* amorphous SiO$_2$ surface model (OH coverage = 4.1 nm⁻²), band of the symmetric C-H stretch of CH3 bonded to C (mixed with the antisymmetric C-H stretch of CH2 bonded to C and N; one mode per cell) at the reacting site after the step (O)2Hf(NEtMe)2* + H2O → (O)2Hf(NEtMe)(OH)* + HNEtMe (earlier: Hf(NEtMe)4 binds at O-H and loses NEtMe as HNEtMe, then the grafted group loses NEtMe as HNEtMe to another O-H), cell area 1.5 nm²: rev-vdW-DF2 (remark: one small patch, and a learned potential made the glass; the product may have lower forms) mean length of the stretching bonds 1.102 Å